crystal; system; functional; remark; log10 of the uptake rate on TiN(100) over that on Al2O3 at 250 °C; log10 of the uptake rate on TiN(100) over that on Al2O3 at 400 °C
TiN(100) (bare) versus OH-terminated a-Al2O3 at 7.2 per nm²; "initial uptake of MoOCl4 after the inhibitor butanal (100 Pa; a layer with a one-molecule gap in each cell wherever it stays), precursor at 10 Pa"; transition-state theory on optB88-vdW//r2SCAN+rVV10 (no better than guessing on published processes); "r2SCAN+rVV10 missed its lab check on sticking probabilities; first steps on ideal surfaces, not a film's selectivity; one patch of a glass that a learned potential made; the slab has a lower form; this approach missed its lab check on selectivity; uptake on Al2O3 is rough; uptake on TiN(100) is rough"; 0.0; 0.0